DFT results

## unsupported 3-cation-layer (010) slab cleaved from ferroelectric o-Hf0.5Zr0.5O2 (Pca21), polar axis c, Hf and Zr in alternate planes, bare
r2SCAN+rVV10 results
remark: not checked against measurements; it may have no barrier to the lower form; only metastable; the k-mesh can miss a band edge
electron affinity (from the bulk band edge, face with the higher vacuum level): 3.33 eV
electron affinity (from the bulk band edge, face with the lower vacuum level): 3.18 eV